First-principles data

ordered Ga0.5Al0.5N (Pmc2_1)
functional: r2SCAN shifted to the HSE06 gap
threshold energy for direct absorption of 1 per micrometer: 4.40 eV
theoretical absorption onset relative to the band gap: 0.02 eV
threshold energy for direct absorption of 10 per micrometer: 5.25 eV
absorption coefficient at 589 nm from direct transitions: 0.00 per μm
η_max of an ideal 0.5 μm thick solar cell (direct transitions only): 0.0 %

SrNpIrO6 (P-31c)
functional: r2SCAN+U
formation energy: -2.38 eV/atom

LaPt2Si (Cmcm)
functional: r²SCAN
shortest Pt–Si bond length: 2.39 angstrom
shortest La–Pt bond length: 3.10 angstrom

Cu3CrSe4 (I-42m)
functional: r²SCAN
m(Cr): 2.31 μB
m(Se): -0.15 μB

MnIn2Zr2S6 (C2/m)
functional: r²SCAN
electron density-of-states effective mass: 2.8 m0
effective DOS Nc (T = 300 K): 1.2e+20 cm⁻³
separation between the lowest conduction band and the next one of the same spin: 0.11 eV
hole effective mass: 0.41 m0
hole DOS mass mdh: 0.66 m0
effective density of states in the valence band at room temperature: 1.3e+19 cm⁻³

C4H12Cl3N4O2Rh (P-1)
functional: HSE
theoretical bandgap energy: 4.20 eV

HfNiRhIn (F-43m)
functional: r²SCAN
modulus of the Ni atomic spin moment with SO coupling: 0.27 μB

Sc3IrZn2 (Cmmm)
functional: r²SCAN
L*: 74
colour parameter a*: 3
b*: 3
chroma C*: 5

Pd6AgGe (P4/mmm)
functional: r²SCAN
ε2^inter(3 eV): 12
ε2^inter(5 eV): 6.2

tantalum iridium tetratelluride (Cm)
functional: r2SCAN+rVV10
Fermi-level density of states: 0.071 per eV per atom

TlSc(BO3)2 (R-3)
functional: r²SCAN
shortest B–O bond length: 1.38 angstrom
shortest Sc–O bond length: 2.11 angstrom
shortest Tl–O bond length: 2.28 angstrom

YRhIrGe2 (P4/nmm)
functional: r²SCAN
shortest Rh–Ge bond length: 2.40 angstrom
shortest Ir–Ge bond length: 2.48 angstrom
shortest Y–Ge bond length: 3.19 angstrom